According to r²SCAN+SOC, a (101̄0)-oriented surface of Mg-La-Pd-In compound Mg₃La₃PdIn₂ (space group P6̄2m) (13.2-Å-thick slab) has a work function Φ of 2.98 eV.

At the HSE06 level, the magnesium manganese indium sulfide MgMnIn₄S₈ (space group R3m) shows a highest spin moment of any atom of 4.461 μB.